{"compound": "thermal (plasma-free) ALD of Mo on Mo(321), MoCl₄ + B₂H₆ chemistry", "system": "doses: 10 Pa for 2 s then 100 Pa for 10 s, with 5 s purges", "method": "a mean-field microkinetic model on r2SCAN+rVV10//rev-vdW-DF2 (worse than guessing on published processes)", "remark": "this model missed its lab check; every site acts as a step edge in the model; saturation is unsure, as dense layers rebuild the surface; self-limited growth, with solid MoB2 favoured", "net number of Mo atoms deposited per unit area per cycle at 300 °C [atoms/nm²]": 1.5}
{"compound": "thermal ALD of MoSi₂ on Si-terminated tetragonal MoSi₂(112) using Mo(C₆H₆)₂ and then SiH₃CH₃", "system": "doses: 10 Pa for 2 s then 100 Pa for 10 s, with 5 s purges", "method": "a mean-field microkinetic model on optB88-vdW//rev-vdW-DF2 (worse than guessing on published processes)", "remark": "this model missed its lab check; the model has no sink for the precursor's carbon, so any that stays limits growth; saturation is unsure, as dense layers rebuild the surface; self-limited growth, with solid SiC favoured", "net number of Mo atoms deposited per unit area per cycle at 400 °C [atoms/nm²]": 2.4, "net number of Si atoms deposited per unit area per cycle at 400 °C [atoms/nm²]": 4.8}